Crystal	Symmetry	Case	Method	Remark	Result
bare (111) face of copper	-	reaction Hacac → acac* + H* (by O-H scission; Hacac = acetylacetone (enol)), lateral cell area: 0.88 nm²	r2SCAN+rVV10	-	dTS(O–H) of the bond cleaved in the reaction 1.39 angstrom; lower limit of the transition-state imaginary frequency 1167 cm-1; zero-point energy difference between the transition state and the separated reactants -0.23 eV
amorphous-phase InGaZnO4	-	O atom (bonded to 1 In and 2 Ga; 3.90 Å from the defect) at interstitial H (charge +1; as a hydroxyl; nearest metals Ga at 2.4 Å, Zn at 2.5 Å, Zn at 2.7 Å, Zn at 2.8 Å and Ga at 3.0 Å)	HSE06 on r2SCAN geometries	such values missed their lab check; a learned potential made the glass	electric quadrupole coupling constant C_Q of the O-17 nucleus 5.90 MHz
exposed (100) plane of delta-phase ZnCl2	-	reaction Zn* + 2 Cl* + C2H6(g) → Zn vacancy + ZnCl(C2H5)(g) + HCl(g) at a top Zn atom (originally bonded to 4 Cl), lateral cell area of 1.82 nm²	r2SCAN+rVV10	this method missed its lab check on which materials etch	energy of the overall reaction per atom removed 4.05 eV
hafnium oxide HfO2	#14	baddeleyite, a < b < c, β = 100°, uniaxial strain perpendicular to (001), transverse lattice vectors fixed	r²SCAN	-	strain energy at 1.2% tensile strain 1.4 meV per atom; strain energy at 3% tensile strain 9.5 meV per atom; strain energy at 4.5% tensile strain 21.5 meV per atom; strain energy at 6% tensile strain 37.5 meV per atom; strain energy at 6.8% tensile strain 46.6 meV per atom; strain energy at 7.5% tensile strain 55.9 meV per atom
a-SiO2 with a surface OH coverage of 4.1 per nm²	-	reaction [C4H12NSi]* + Ru(cymene)(chd) → [C4H12NSi]Ru(cymene)* + chd (Ru(cymene)(chd) = (1,3-cyclohexadiene)(p-cymene)ruthenium) at a full inhibitor layer of bis(dimethylamino)dimethylsilane (bound by SiMe2(NMe2)2 + H* → SiC4H12N* + C2H7N; 2.1 per nm²), less one molecule per cell,, cell footprint 1.45 nm², gas pressure set to 10 Pa	transition-state theory on HSE06-D3(BJ)//r2SCAN+rVV10	not checked against measurements; from a constrained structure, not a true saddle; one patch of a glass that a learned potential made; other bonds change too; the reference layer relaxed to a lower form; the separated products may be too high; the slab has a lower form; the true top may be higher; with estimated vibrations	log10 of the net rate per site in s⁻¹ at 150 °C, ignoring competing reactions -26.5; log10 of the net rate per site in s⁻¹ at 250 °C, ignoring competing reactions -22.0; log10 of the net rate per site in s⁻¹ at 350 °C, ignoring competing reactions -19.0
hydroxylated m-ZrO2(-111) with 4.5 bridging OH/nm²	-	reaction O-H* + RuCpEt(CO)2 → O-RuEt(CO)2* + CpH (RuCpEt(CO)2 = dicarbonyl(cyclopentadienyl)(ethyl)ruthenium), cell footprint 1.33 nm², gas pressure set to 10 Pa	transition-state theory on rev-vdW-DF2//r2SCAN+rVV10	this method missed its lab check on sticking probabilities	log10 of the net rate per site in s⁻¹ at 150 °C, ignoring competing reactions -10.1; log10 of the net rate per site in s⁻¹ at 250 °C, ignoring competing reactions -7.5; log10 of the net rate per site in s⁻¹ at 350 °C, ignoring competing reactions -5.9; log10 of the net rate per site in s⁻¹ at 450 °C, ignoring competing reactions -4.9
single Pd atom on unsupported 1H-phase TaS2 monolayer with one substitutional O at an upper-face S site	-	activated state for permeation through the membrane	rev-vdW-DF2	-	ΔE_def(sheet) 4.14 eV
H loss from adsorbed CH2C(CH)CH2 to give CH2C(C)CH2* and H* on β-Mo2N(001) with Mo/N termination	-	-	rev-vdW-DF2	the program warned about an electronic state	C-H bond length in the transition state (breaking bond) 1.56 angstrom; modulus of the imaginary harmonic frequency of the transition structure on a rigid slab 699 cm-1; net atomic Bader charges summed over the adsorbate in the transition state -1.32 e; ΔZPE‡ (forward) -0.09 eV
fluorosilicate glass (SiOF) with 7% F (modelled as Si36F8O68)	-	one Cl2 molecule, at one cell's lowest site, centred 2.72 Å from the nearest atom of the undisturbed glass, closest contact Cl to O 2.97 Å, at rest	r2SCAN+rVV10	the glass is a bond-switching model	net AIM charge on the molecule 0.01 e; bond distance within the molecule 1.983 angstrom; maximum displacement d_max of any glass atom 0.30 angstrom; glass-network distortion energy ΔE_dist 0.04 eV
Cl-loss channel forming TaClBr⁻ in DEA to gaseous TaCl2Br	-	-	CCSD(T)//ωB97X-D3(BJ)	not checked against measurements; a ground state's spin is unsure	thermochemical threshold Eth(0 K) 3.03 eV
amorphous indium gallium zinc oxide with an atomic ratio of In:Ga:Zn = 3:1:2	-	O atom (neighbours Ga at 1.86 Å (which has 4 O), Ga at 1.96 Å (4 O), In at 2.27 Å (5 O), In at 2.57 Å (6 O); 2.08 Å from the defect) at an O vacancy (charge 0; the missing O was bonded to 1 In, 2 Ga and 1 Zn; nearest metals In at 1.7 Å, Ga at 2.0 Å, Zn at 2.1 Å, Ga at 2.2 Å and In at 3.7 Å), 1 eV broadening, energies calibrated against the measured ZnO peak	LAK with a full core hole on r2SCAN geometries	such values missed their lab check; a learned potential made the glass; it may ionize in a larger cell	E_onset (O K-edge, σ = 0.25 Mb) 532.02 eV; center of gravity of the O K-edge absorption from 528 to 548 eV 538.58 eV; X-ray absorption peak energy Ep (O K edge, 1st of 3 peaks) 533.6 eV; O K-edge absorption peak energy (2nd of 3 peaks) 537.2 eV; O K-edge XAS peak energy E_peak (3rd of 3) 541.1 eV
Ti on an Al site at the Σ9 (221)[1-10] symmetric tilt grain boundary of CsCl-structured NiAl	-	solute coverage of one atom per 0.74 nm²	r²SCAN	not checked against measurements	solute binding energy at the most stable site relative to a substitutional site in bulk NiAl, negative if bound -0.53 eV
reaction MoO2(CH3C(O)CC(CH3)O)(acac)* → MoO2(acac)* + CH3C(O)CC(CH3)O* on Mo(110)	-	acac: acetylacetonate	rev-vdW-DF2	this method puts whole depositions too far uphill; close to its periodic image, so may depend on the cell's size	reaction energy relative to isolated adsorbed species, without coadsorbate interactions -0.93 eV
substitutional B impurity at a lattice site 2.2 Å beneath the (110) surface of Nb	-	-	BEEF-vdW on rescaled rev-vdW-DF2 geometries	the same calculation in rev-vdW-DF2 missed its lab check on pure metals	reaction energy of B-for-Nb substitution by BH3 gas, with 3/2 H2(g) and solid Nb as by-products 0.16 eV; segregation energy E_seg with respect to the same type of site at a depth of 4.6 Å (negative if this site is favoured) -0.28 eV
two-atom system of uncharged Y and W in free space	-	Φ = V/VC, with VC the bare-nucleus Coulomb repulsion, lowest electronic state found	scalar-relativistic r2SCAN	not checked against measurements	screening function of the repulsive pair potential at 0.8 Å 0.0114; screening function of the repulsive pair potential at 0.9 Å 0.00784; screening function of the repulsive pair potential at 1 Å 0.00536
outward diffusion of O at the Si-terminated MnP-type RhSi(011) surface	-	axes b < a < c, 1.3 O atoms/nm², from its most stable site up to 2.15 Å deep to that on the surface	rev-vdW-DF2	not checked against measurements	overall energy barrier without zero-point correction 0.71 eV; zero-point energy (ZPE) contribution to the activation barrier -0.03 eV; ν0(300 °C) 6.7e+12 s⁻¹
amorphous Si3N4 with surface densities of 4.3 NH2 and 4.3 NH per nm²	-	reaction C5HF6O2* + H2 → Hhfac + H* at a full inhibitor layer of hexafluoroacetylacetone (enol) (bound by Hhfac + NH2* → C5HO2F6* + NH3; 1.7 per nm²), lateral cell area: 1.16 nm²	HSE06-D3(BJ)//r2SCAN+rVV10	r2SCAN+rVV10 missed its lab check on layers' densities and losses; its edge-sharing tetrahedra may be unusually reactive; one patch of a glass that a learned potential made; the slab has a lower form	activation energy from the adsorbed state 2.06 eV; transition-state energy relative to the separated reactants 1.99 eV; E(adsorbed products) − E(separated reactants) 0.44 eV; reaction energy to the fully separated products, referenced to the separated reactants 1.07 eV; desorption energy of the gaseous by-product 0.63 eV
O-deficient site (V_O) with 2 H added, close to the a-HfO2/a-InGaZnO4 interface	-	0.8 Å into the a-InGaZnO4 from interface 1	HSE	one site in one model; one charge is only metastable; the glass itself may hold the carrier; the passivant doesn't stay bonded at the defect; includes a wider rearrangement of the stack; this method missed its lab check	+4/+2 CTL referenced to the VBM of amorphous InGaZnO4 2.93 eV
corundum (Al2O3)	-	substitutional silicon on the aluminum site neighboring an aluminum monovacancy, charge 0, spin 1, about C1 symmetry, nucleus: Al with 6 O at 1.80 to 2.07 Å, 1.94 Å from the atom with the most spin, mean of 2 alike	r2SCAN on HSE06 geometries	the isotropic part lacks core polarization	isotropic hyperfine parameter a for ²⁷Al -7.46 MHz; axial hyperfine coupling constant b of ²⁷Al with A∥ = a + 2b 0.56 MHz
rutile TiO2/GeO2 (001) superlattice	-	3 and 3 cation planes in turn, stress-free, space group Amm2, the ideal rutile cell's axes a ≤ b, single domain at 0 K and fixed strain	GGA-PBEsol	the same calculation in r2SCAN+rVV10 missed its lab check; the cell is polar, so this may be a frozen ferroelectric's response; undoped rutile TiO2 comes out much too soft	relative permittivity perpendicular to the layers, evaluated between ±1 MV/cm 26.9; induced dipole moment per unit volume perpendicular to the layers at 1 MV/cm 2.29 μC/cm²; stored energy density at an out-of-plane field of 1 MV/cm 1.14 J/cm³
amorphous In-Zn oxide (In:Zn = 1:1)	-	O atom (of a hydroxyl; neighbours In at 2.24 Å (which has 5 O), In at 2.31 Å (5 O), In at 2.52 Å (6 O); H at 0.971 Å; 0.97 Å from the defect) at interstitial H (charge -1; as a hydroxyl; nearest metals In at 2.7 Å, In at 2.7 Å, In at 2.9 Å, In at 3.1 Å and Zn at 3.1 Å)	HSE06 on r2SCAN geometries	such values missed their lab check; a learned potential made the glass; it may ionize in a larger cell; metals trap two of the electrons, and in HSE06 such forms are almost never as stable as charge +1; includes a lasting rearrangement of the glass	electric quadrupole coupling constant C_Q of the O-17 nucleus -5.79 MHz; electric field gradient asymmetry parameter 0.67
Si(111):H (1 H per top Si) + 0.9 HCl/nm²	-	recoil ejection of Cl from the surface, Cl atom 0.15 Å below the topmost atom, with 1 Cl-Si bond to the surface, 4.902 eV recoil along the outward surface normal, 1.15 nm² cell, 0 K, single trajectory	r2SCAN molecular dynamics	-	peak restoring force on Cl 2.60 eV/Å; displacement of Cl along the outward surface normal at the maximum restoring force 0.60 angstrom; zenith angle of the direction of travel as the ejected Cl clears the surface 0 °; lateral translational energy of Cl upon detachment from the surface 0.00 eV; instantaneous kinetic energy of the substrate atoms as the Cl breaks clear 0.20 eV; maximum substrate atom displacement at the moment of Cl escape 0.33 angstrom
aqueous acid–base equilibrium [TaO(C2H4NO2)(OH)2(H2O)] ⇌ H⁺ + [TaO(C2H4NO2)(OH)3]⁻	-	ligand, in any protonation state: glycinate	ωB97M-V/C-PCM//B3LYP-D4 with no outer waters and a literature proton hydration energy	the same calculation in ωB97M-V/SMD missed its lab check	pK_a at 25 °C 3.8
Rh(CH2CHCH2) adsorbed on Rh(111)	-	-	r2SCAN+rVV10//rev-vdW-DF2	the same calculation in rev-vdW-DF2 missed its lab check; the slab's lower magnetic state isn't used	energy of formation from Rh(s), CH4(g) and H2(g) 3.31 eV